First-principles data

Within DFT-PBE, rorisite (CaFCl) (+3.6% biaxial strain in (100), no Poisson relaxation) is found to have a strain energy of 13.05 meV atom⁻¹ and a mean in-plane normal stress in the tension-positive convention of 2.955 GPa. A 2D sheet of HfTeSe2 was studied in DFT-PBE, where its DOS near EF (about ±0.2 eV) equals 0.107 states/eV per atom.